Computed values

| Crystal | System | Method | Remark | Result |
|---|---|---|---|---|
| O-terminated TiN(111) with 1 ML O on the sites of the next N layer and H on 1/3 of the O atoms | reaction OH* + BuSH → SBu* + H2O (BuSH = butanethiol), 0.93 nm² cell | optB88-vdW//r2SCAN+rVV10 | not checked against measurements; the gaseous product is hardly bound there | reaction energy to the adsorbed products, relative to the separated reactants 0.19 eV |
| bare W(110) | reaction [C5H7O2]* + MoOF4 → F* + [C5H7O2]MoOF3* at a full inhibitor layer of acetylacetone (enol) (bound by Hacac → C5H7O2* + ½ H2; 2.7 per nm²), 1.48 nm² cell | rev-vdW-DF2//r2SCAN+rVV10 | not checked against measurements | reaction energy to the adsorbed products, relative to the separated reactants 0.06 eV |
| HCl* dissociation into Cl* and H* on F-precovered, Si-terminated tetragonal MoSi₂(112) (9.7 F/nm²) | 1.24 nm² cell | optB88-vdW//rev-vdW-DF2 | not checked against measurements; the surface itself rearranges; the layer rearranges into a higher form than its reference, and a lower one may exist; may include a further rebuilding of the surface | ΔrE for separately adsorbed species -0.65 eV |
| surface reaction Al(N(CH₃)₂)Cl₂(ads) → AlCl₂(ads) + N(CH₃)₂(ads) on Al₃Sc(111), Al/Sc-terminated | - | rev-vdW-DF2 | this method puts whole depositions too far uphill | ΔrE for separately adsorbed species 0.38 eV |
| native cobalt oxide, modelled as wurtzite CoO(0001) with 5.7 bridging OH/nm² | reaction O-H* + Hf(NMe2)4 → O-Hf(NMe2)3* + HNMe2 (Hf(NMe2)4 = tetrakis(dimethylamido)hafnium) at a full inhibitor layer of aniline (bound by aniline + OH* → C6H6N* + H2O; 3.6 per nm²), less one molecule per cell,, 1.40 nm² cell | optB88-vdW//r2SCAN+rVV10 | not checked against measurements; other bonds change too; the reference layer relaxed to a lower form; this method nearly closes the oxide's gap | reaction energy to the adsorbed products, relative to the separated reactants -1.39 eV; ΔE_rxn (separated reactants → separated products) -1.38 eV |
| SiBrI₃* → SiBrI₂* + I* on the Si-terminated Mo₃Si(110) surface | - | rev-vdW-DF2 | not checked against measurements | ΔrE for separately adsorbed species -0.56 eV |
| the reaction CH3N(CH)CHCN(CH3)CH3* + O* → CH3N(CH)CHCN(CH2)CH3* + OH* on Co(0001) | - | rev-vdW-DF2 | not checked against measurements | ΔrE for separately adsorbed species 0.20 eV |
| the reaction N2H4* + O* → NH2NH* + OH* on Mo(110) | - | rev-vdW-DF2 | not checked against measurements | ΔrE for separately adsorbed species -0.13 eV |
| amorphous HfO₂ with 6.7×10¹⁴ OH/cm² | reaction MoO2Cl2 → MoO2Cl* + Cl* at a full inhibitor layer of (dimethylamino)trimethylsilane (bound by SiMe3(NMe2) + H* → SiC3H9* + C2H7N; 2.5 per nm²), 1.19 nm² cell | HSE06-D3(BJ)//r2SCAN+rVV10 | not checked against measurements; in the adsorbed product the ligand only bridges to the surface; one patch of a glass that a learned potential made | reaction energy to the adsorbed products, relative to the separated reactants -0.76 eV |
| loss of one H atom from adsorbed CH₃CH to the Co/Si-terminated CoSi₂(110) surface, leaving CH₃C* and H* | - | rev-vdW-DF2 | not checked against measurements | ΔrE for separately adsorbed species 0.39 eV |
| O-transfer step from adsorbed CO₂ to the Rh(211) surface, CO₂* → CO* + O* | - | RPBE//rev-vdW-DF2 | not checked against measurements | ΔrE for separately adsorbed species -1.05 eV |
| reaction AlH2(Me-amd)* → AlH(Me-amd)* + H* on Al-terminated θ-CuAl2(001) | Me-amd: N,N'-dimethylacetamidinate | rev-vdW-DF2 | this method puts whole depositions too far uphill | ΔrE for separately adsorbed species 0.30 eV |
| the reaction AlCl* + H* → Al* + HCl* on Al/Ir-terminated IrAl(110) | - | RPBE//rev-vdW-DF2 | this method puts whole depositions too far uphill | ΔrE for separately adsorbed species 2.47 eV |
| reaction HMe-amd* → Me-amd* + H* on Al/Rh-terminated RhAl(110) | HMe-amd: N,N'-dimethylacetamidine, Me-amd: N,N'-dimethylacetamidinate | r2SCAN+rVV10//rev-vdW-DF2 | not checked against measurements | ΔrE for separately adsorbed species -0.56 eV |
| hydrogen-terminated 4H-SiC(0001) surface with one H bonded to each topmost Si | reaction Si-H* + Hf(NMe2)4 → Si-NMe2* + HfH(NMe2)3 (Hf(NMe2)4 = tetrakis(dimethylamido)hafnium), 0.98 nm² cell | ωB97M-V//r2SCAN+rVV10 | not checked against measurements; on the hexagonally stacked one of this polytype's two terraces; the gaseous product is hardly bound there | reaction energy to the adsorbed products, relative to the separated reactants 1.02 eV |
| the reaction Al(N(CH3)2)2* + TaI5* → Al(N(CH3)2)2I* + TaI4* on Al-terminated Al3Ta(110) | - | optB88-vdW//rev-vdW-DF2 | this method puts whole depositions too far uphill | ΔrE for separately adsorbed species -1.83 eV |
| pristine Cu(111) | reaction [C5H7O2]* + Hf(NEtMe)4 → NEtMe* + [C5H7O2]Hf(NEtMe)3* (Hf(NEtMe)4 = tetrakis(ethylmethylamido)hafnium) at a full inhibitor layer of acetylacetone (enol) (bound by Hacac → C5H7O2* + ½ H2; 2.7 per nm²), less one molecule per cell,, 1.48 nm² cell | rev-vdW-DF2//r2SCAN+rVV10 | not checked against measurements; a product has no bond to the surface, and might desorb | reaction energy to the adsorbed products, relative to the separated reactants -1.87 eV |
| the reaction CH3CHC(O)CHC* → CH3CC(O)CHC* + H* on Ru(0001) | - | RPBE//rev-vdW-DF2 | not checked against measurements | ΔrE for separately adsorbed species 0.08 eV |
| reaction Al(CH3CH(CH2)CH3)3F* → Al(CH3CH(CH2)CH3)2F* + CH3CH(CH2)CH3* on Al-terminated γ-TiAl(110) | - | r2SCAN+rVV10//rev-vdW-DF2 | this method puts whole depositions too far uphill; the slab's lower magnetic state isn't used | ΔrE for separately adsorbed species -0.20 eV |
| organosilicate glass (SiCOH) with one methyl group to each Si (modelled as Si22C22O33H66) | reaction Si-CH3 + H2 → Si-H + CH4 of one molecule with one Si-CH3 bond, at one 1.84 Å bond picked as typical, with the attacked Si bonded to 3 O and 1 C, and the leaving C to 3 H and 1 Si at angles of 111°, 111° and 111° to the bond | rev-vdW-DF2 on r2SCAN+rVV10 geometries | the same calculation in r2SCAN+rVV10 missed its lab check on reaction energies; the glass is a bond-switching model | final-state energy relative to the free reactant molecule and pristine glass (by-product in the gas phase, negative if exoergic) -0.06 eV |
| pristine Pt(111) | reaction Mo(NMe2)4 → Mo(NMe2)3* + NMe2* (Mo(NMe2)4 = tetrakis(dimethylamido)molybdenum), 1.07 nm² cell | RPBE//r2SCAN+rVV10 | not checked against measurements; its electronic state is in doubt; other bonds change too | ΔE, separated reactants → adsorbed products, annealed surface 0.11 eV |
| the reaction Si(CH3)(OC(CH3)(CHC(CH3)(O)))* → SiOC(CH3)(CHC(CH3)(O))* + CH3* on Ni(111) | - | rev-vdW-DF2 | not checked against measurements | ΔrE for separately adsorbed species 0.61 eV |
| dissociation step *CHC(CF₃)O → *CF₃CO + *CH on the (211) facet of Ir | - | r2SCAN+rVV10//rev-vdW-DF2 | not checked against measurements | ΔrE for separately adsorbed species -0.63 eV |
| MoONCl* dissociation to MoON* and Cl* on the Mo/N termination of β-Mo₂N(001) | - | RPBE//rev-vdW-DF2 | this method puts whole depositions too far uphill | ΔrE for separately adsorbed species 0.63 eV |